| crystal | space group | system | theory | remark | result |
|---|---|---|---|---|---|
| P impurity in a Σ3 [1-10](112) symmetric tilt boundary of FCC Rh | - | interstitially segregated, 1.41 solute atoms per square nanometre | PBEsol + Landauer transport | the same calculation in r2SCAN missed its lab check on pure metals' clean boundaries; may not be converged | specific resistance added to the clean boundary's -0.016 fΩ m²; specific resistance 0.370 fΩ m²; mean electron reflection probability 45.9 %; Landauer conductance per area 1.242 ×10¹⁵ S/m² |
| a-HfO2 with a surface OH coverage of 6.7 per nm² | - | reaction O-H* + Ru(tmm)(CO)3 → O-Ru(CO)3(tmm·H)* (Ru(tmm)(CO)3 = tricarbonyl(trimethylenemethane)ruthenium) at a full inhibitor layer of butylphosphonic acid (bound by BuPO3H2 + OH* → PC4H10O3* + H2O; 3.3 per nm²), simulation cell cross-section 1.19 nm² | r2SCAN+rVV10 | not checked against measurements; a higher saddle may lie on the way; from a constrained structure, not a true saddle; one patch of a glass that a learned potential made | transition-state energy (relative to the separated reactants) 2.04 eV; activation barrier (from the adsorbed state) 2.63 eV; shift of the transition-state energy by the inhibitor (inhibited less uninhibited surface, each at its best site) 1.75 eV |
| gas-phase reaction Nb(OEt)5 + HF → NbF(OEt)4 + EtOH | - | - | ωB97M(2)//PBE0-D3(BJ) | not checked against measurements; the reactants first form a complex; a lower saddle may have been missed; the barrier from the reactants' complex may be much higher | activation enthalpy at 298 K (one step, from separated reactants) -32.2 kJ/mol |
| gas-phase reaction FeH2(CO)⁻ → FeH(CO) + H⁻ | - | - | ωB97M-V//ωB97X-D3(BJ) | not checked against measurements | dissociation energy at 0 K 2.83 eV |
| aluminium nitride | - | O–H defect pair (O_N–H_i), charge +1, spin 1/2, about Cs symmetry, nucleus: N with 4 Al at 1.89 to 1.91 Å and 1 H at 2.08 Å, 2.08 Å from the atom with the most spin, mean of 2 alike | DD-PBE0 on HSE06 geometries | this charge is never the stable one | isotropic ¹⁴N hyperfine coupling a 15.4 MHz; axial ¹⁴N hyperfine coupling b (A∥ = a + 2b) 4.62 MHz; quadrupole coupling eQVzz/h of ¹⁴N 0.44 MHz; net spin on the atom (in its Voronoi cell) 0.084 electrons |
| CHCH(O)CHC* + O* → CCHCH(C)O* + OH* on Ru(0001) | - | - | optB88-vdW//rev-vdW-DF2 | not checked against measurements | reaction energy (each species adsorbed separately) 0.48 eV |
| interstitial hydrogen near the interface between amorphous HfO2 and the underlying amorphous SiO2 | - | amorphous SiO2 layer, 0.5 Å away from interface 2, bonded to 1 oxygen when the charge is +1 and to 1 silicon when it is -1 | DFT (r2SCAN) | one site in one model; one charge is only metastable; the H stays a proton, with its electrons on the stack's own atoms; the same calculation in HSE06 missed its lab check | transition level above valence band of amorphous HfO2 (+1/0) 4.75 eV |
| loss of one H atom from adsorbed CH2CN to the Ni(111) surface, leaving CHCN* and H* | - | - | harmonic transition-state theory on RPBE//rev-vdW-DF2 | - | log10 of the forward rate constant in s⁻¹ (200 °C) 3.8; log10 of the forward rate constant in s⁻¹ (300 °C) 5.4; log10 of the forward rate constant in s⁻¹ (400 °C) 6.5; log10 of the backward rate constant in s⁻¹ (300 °C, per site at unit coverages) 6.9 |
| WOCl4 adsorbed on Si(111)-(1×1)-H with monolayer H termination of the top Si atoms | - | molecular adsorbate, areal density 0.87 nm⁻² | r2SCAN+rVV10 | not checked against measurements; the gap nearly closes, so it's sensitive to the cell and method | adsorption energy (negative if bound) -0.44 eV |
| NiAl | Pm-3m | in tension along [111], other stresses relaxed | DFT (r2SCAN) | past the first instability in r2SCAN | volume change (at 30% tensile strain) 15.6 % |
| gas-phase reaction BMe2(acac) → BMe(acac) + Me | - | acac: acetylacetonato | PBE0-D3(BJ) | not checked against measurements | bond dissociation enthalpy at 298 K 215.7 kJ/mol; reaction entropy at 298 K and 1 bar 164 J/(mol K) |
| reaction Ti(N(CH3)2)2(Cp)* → Ti(N(CH3)2)2* + (Cp)* on Si-terminated C49-TiSi2(021) (axes a < c < b) | - | - | harmonic transition-state theory on rev-vdW-DF2 | this method missed its lab check on barriers; only an estimate, as no saddle converged | log10 of the forward rate constant in s⁻¹ (200 °C) -0.4; log10 of the forward rate constant in s⁻¹ (300 °C) 2.0; log10 of the forward rate constant in s⁻¹ (400 °C) 3.7; log10 of the backward rate constant in s⁻¹ (300 °C, per site at unit coverages) 2.2 |